Calculated properties

## (001)-oriented diamond cubic Si surface, 9.6 Å thick hydrogen-passivated film
HSEsol results
CBM depth below vacuum: 3.62 eV

## ZnSiPAs (Cc)
PET-OMat-S (machine-learned potential) results
min. optical phonon freq. at Γ (imag. as negative): 88.98 cm-1

## NbTaLi2S6 (R3)
optB88-vdW results
mean atomic volume: 19.4 Å³ per atom

## (001)-oriented Fe2MoB4 surface (Immm), t_film = 6.3 Å
DFT (LDA) results
net magnetization: 0.39 Bohr magnetons per atom

## InZn2Sc3O8 (Cm), neutral vacant Sc site (Va_Sc) (site 1 of 3), 28 atoms per supercell
DFT-PBE results
total magnetic moment per cell: 3 μ_B
maximum local spin moment: 0.247 μ_B

## CdSn3O4, Ag substituting for Sn (site 2 of 2) in a sheet, 8.33% Ag
DFT-PBE results
thickness excluding van der Waals radii: 2.369 Å
average nearest-neighbor distance at the 4-coordinate dopant site: 2.526 Å
relative variation of the area per atom: 0.923 %

## In3Al3Sb5P (Cm)
DFT (LDA) results
Sb–neighbour distance averaged over the 4 closest atoms: 2.715 Å
P–neighbour distance averaged over the 4 closest atoms: 2.500 Å

## OsRuB4 (Pmm2)
DFT-PBEsol results
mean atomic volume: 8.9 Å³ per atom

## Si6C5Ge (Pmm2)
DFT-PBEsol results
mean density of states in a window of roughly ±0.4 eV centred on EF: 0.082 states/eV per atom

## AlB2-type ZrB2 (P6/mmm), (11-20) surface, 7.8 Å film
RPBE results
remark: doubtful: it includes the strain energy of another functional's geometry
specific surface energy: 3.35 J/m²

## BeSnS2 (Cm), ultrathin sheet, 3 layers thick
HSE06@PBE results
theoretical band gap: 2.07 eV

## GaAl3Cd2Se8 (C2)
DFT-PBEsol results
mean atomic volume: 25.3 Å³ per atom

## hexagonal La2O2S (P-3m1), (10-11) surface, 12.4 Å film
DFT-PBEsol results
specific surface energy: 0.61 J/m²

## Ga13Ge2 (R-3m), substitutional Cl impurity at the Ga site (Cl_Ga) (next to 2 Ge), 1-in-26 replacement
r²SCAN+SOC results
remark: doubtful
mean density of states in a window of roughly ±0.4 eV centred on EF: 0.255 states/eV per atom

## (100)-oriented B3NP2 surface (Imm2), t_film = 6.0 Å
DFT-r2SCAN results
CBM depth below vacuum: 4.52 eV

## (010)-oriented SnSiO4 surface (Cmmm), t_film = 9.8 Å
HSE06@PBE results
VBM depth below vacuum: 8.33 eV